Simulation summary

rev-vdW-DF2 gives Co$_{2}$NiCl$_{5}$Br (Cm) an avg. distance from Ni to its 6 NNs of 2.391 Å and an avg. distance from Co to its 6 NNs of 2.448 Å.
MS2 predicts that the (100) face of magnesium antimonate (MgSb$_{2}$O$_{6}$) (P4$_{2}$/mnm) (film thickness 9.5 Å) (remark: doubtful: it includes the strain energy of another functional's geometry) has an E$_{surf}$ of 1.42 J m-2.